DFT results

* C_Si at the (103)[010] symmetric tilt grain boundary in C11b WSi2, solute concentration at the boundary of 1 atom/1.00 nm²: r2SCAN (remark: not checked against measurements; the solute relaxes over 1 Å off that site) ΔE_seg for the lowest-energy segregation site, bulk WSi2 substitutional reference (negative = attractive) -1.34 eV